Simulation summary

* IrCuIn2 (space group Pmmm): r²SCAN volume 16.8 Å³/atom
* 2H-YCuO2 (space group P6_3/mmc), -0.8% uniaxial strain along [0001]: r2SCAN+D3(BJ)-ATM (remark: without LO-TO splitting) highest zone-center phonon 749 cm-1
* K2CdSnS4 (space group I-42m): DSH calculated smallest direct gap 4.062 eV
* Pb3Hf2SnO9 (space group P3m1), on the lattice of Pb3Hf2TiO9: M08-HX calculated band gap 6.91 eV
* Zr4WCr (space group P4/mmm): PBEsol+DMFT calculated band gap 0.00 eV
* Ag2CuSiTe4 (space group I-42m): r²SCAN lattice constant a 5.937 Å, lattice constant c 13.03 Å, density 5.914 g/cm³, mean distance to the nearest neighbour 2.606 Å, shortest distance from Si to its first shell of neighbours 2.553 Å, longest distance from Si to its first shell of neighbours 2.553 Å
* Fe2P-type Pd2Ge, +3% biaxial strain in the (0001) plane: r2SCAN+SOC density of states within about 0.2 eV of the Fermi level 0.239 states/eV per atom, energy relative to the unstrained cell 8.366 meV/atom, mean in-plane stress, positive in tension 2.194 GPa
* BiSbGeO5 (space group Cm): HSE calculated band gap 3.52 eV
* chalcopyrite copper aluminum ditelluride, -2.4% biaxial strain in the (001) plane: PET-OMat-S (machine-learned potential) lowest optical phonon at the zone centre (negative if imaginary) 49.77 cm⁻¹
* HfRhCuSi2 (space group I-4m2): WC density of states within about 0.2 eV of the Fermi level 0.452 states/eV per atom
* KIrS2 (space group R-3m): DD-RSH-CAM calculated band gap 2.73 eV
* B5N4P (space group I-4): TASK hole mass (harmonic mean over directions) 0.514 m_e
* Sr2AuGa3 (space group P-6m2): SevenNet-0 (machine-learned potential) shear modulus (Hill average) 9.16 GPa, Young's modulus (Hill average) 25.01 GPa, elastic constant C11 56.56 GPa, elastic constant C12 37.88 GPa, elastic constant C13 23.45 GPa, elastic constant C33 28.06 GPa
* SnPb5C2 (space group I-4): HSE calculated band gap 0.00 eV
* LiLa2AuO2Se2 (space group P-4m2): DFT-LDA elastic Debye temperature 275.4 K
* wurtzite beryllium oxide (space group P6_3mc): mBEEF calculated band gap 8.83 eV [experiment: band gap 10.6 eV]